Simulation summary

Q: What does HSE06, as a correction to r2SCAN+rVV10 give for the (102) surface of SrZnPF (P4/nmm)?
A: The HSE06 ionization potential of the most stable surface is 4.03 eV and the E_vac − EC (HSE06) is 2.32 eV.

Task: estimate the HSE06, as a correction to r2SCAN+rVV10 result for the (0001) facet of Ga1 La1 Te2 (R-3m).
Answer: HSE06 ionization potential of the most stable surface 4.08 eV and E_vac − EC (HSE06) 3.29 eV

Q: What does HSE06, as a correction to r2SCAN+rVV10 give for the (110) facet of ordered InAs0.875P0.125 (F-43m)?
A: The HSE06 ionization potential of the most stable surface is 5.24 eV and the E_vac − EC (HSE06) is 4.53 eV.

Q: What does HSE06, as a correction to r2SCAN+rVV10 give for the (11-20) surface of AuSiP (R3m)?
A: The HSE06 ionization potential of the most stable surface is 6.13 eV and the E_vac − EC (HSE06) is 4.76 eV.